Crystal	Space group	Functional	D(E) averaged from about 0.2 eV below to about 0.2 eV above E$_{F}$ [states/eV per atom]
PbMgSe$_{2}$	P4/mmm	PBEsol	0.391